Simulation summary

CoAl2 (space group P4/mmm) was studied in SevenNet-l3i5 (machine-learned potential), where its elastic Debye temperature θ_D equals 542.0 K.
Within PBEsol, CoSiN2 (space group P63/mmc, No. 194) is found to have a volume per atom of 9.4 Å³/atom.
RuAl7 (space group Cmmm, No. 65) was studied in BEEF-vdW, where its density of states within about 0.2 eV of the Fermi energy equals 0.483 states/eV per atom.
Within HSE06+D3, TeAsCl (space group P63mc, No. 186) (-2.4% uniaxial strain along [1-100]) is found to have a theoretical E_g of 1.85 eV.